DFT results

Within HSE06 + SOC, holes in NaBrO3 [P213] (remark: The holes are so heavy that they may hop rather than move in bands, which the calculation assumes) is found to have a Seebeck coefficient at 600 K (doping 1e+18 per cm³) of 828 μV/K, a Seebeck coefficient at 600 K (doping 1e+19 per cm³) of 630 μV/K, a Seebeck coefficient at 600 K (doping 1e+20 per cm³) of 431 μV/K and a Seebeck coefficient at 600 K (doping 1e+21 per cm³) of 228 μV/K.
Within HSE06 + SOC, valence-band holes in triclinic Sc₄Ti₃O₁₂ [No. 1] is found to have a Seebeck coefficient at 600 K (doping 1e+18 per cm³) of 791 μV/K, a Seebeck coefficient at 600 K (doping 1e+19 per cm³) of 592 μV/K, a Seebeck coefficient at 600 K (doping 1e+20 per cm³) of 394 μV/K and a Seebeck coefficient at 600 K (doping 1e+21 per cm³) of 200 μV/K.
Valence-band holes in trigonal Bi₄In₂S₉ [No. 165] was studied in HSE06 + SOC, where its Seebeck coefficient at 600 K (doping 1e+18 per cm³) equals 530 μV/K, its Seebeck coefficient at 600 K (doping 1e+19 per cm³) equals 334 μV/K, its Seebeck coefficient at 600 K (doping 1e+20 per cm³) equals 153 μV/K and its Seebeck coefficient at 600 K (doping 1e+21 per cm³) equals 42 μV/K.
Conduction electrons in tetragonal ZrTi₂Pt₄Sb₄ [No. 121] was studied in r2SCAN + SOC (remark: The undoped crystal's own electrons and holes change the coefficient by 10 μV/K or more up to 10¹⁹ per cm³ at 900 K, and the second set's often at heavier doping and lower temperature too. Those values hang on the gap, and on giving electrons and holes the same relaxation time. HSE06 gives these bands a gap of 1.40 eV), where its Seebeck coefficient at 600 K (doping 1e+18 per cm³) equals -641 μV/K, its Seebeck coefficient at 600 K (doping 1e+19 per cm³) equals -445 μV/K, its Seebeck coefficient at 600 K (doping 1e+20 per cm³) equals -258 μV/K and its Seebeck coefficient at 600 K (doping 1e+21 per cm³) equals -114 μV/K.
Valence-band holes in rock salt strontium sulphide [No. 225] was studied in r2SCAN + SOC, where its Seebeck coefficient at 600 K (doping 1e+18 per cm³) equals 666 μV/K, its Seebeck coefficient at 600 K (doping 1e+19 per cm³) equals 469 μV/K, its Seebeck coefficient at 600 K (doping 1e+20 per cm³) equals 279 μV/K and its Seebeck coefficient at 600 K (doping 1e+21 per cm³) equals 127 μV/K.
Valence-band holes in monoclinic BaF₄ [No. 11] was studied in r2SCAN + SOC, where its Seebeck coefficient at 600 K (doping 1e+18 per cm³) equals 832 μV/K, its Seebeck coefficient at 600 K (doping 1e+19 per cm³) equals 634 μV/K, its Seebeck coefficient at 600 K (doping 1e+20 per cm³) equals 435 μV/K and its Seebeck coefficient at 600 K (doping 1e+21 per cm³) equals 237 μV/K.
Within HSE06 + SOC, holes in rhombohedral Sb2Te3 [R-3m] is found to have a Seebeck coefficient at 600 K (doping 1e+18 per cm³) of 60 μV/K, a Seebeck coefficient at 600 K (doping 1e+19 per cm³) of 242 μV/K, a Seebeck coefficient at 600 K (doping 1e+20 per cm³) of 174 μV/K and a Seebeck coefficient at 600 K (doping 1e+21 per cm³) of 53 μV/K.
Electrons in BaZrTeO6 [P-31c] was studied in HSE06 + SOC, where its Seebeck coefficient at 600 K (doping 1e+18 per cm³) equals -595 μV/K, its Seebeck coefficient at 600 K (doping 1e+19 per cm³) equals -398 μV/K, its Seebeck coefficient at 600 K (doping 1e+20 per cm³) equals -213 μV/K and its Seebeck coefficient at 600 K (doping 1e+21 per cm³) equals -64 μV/K.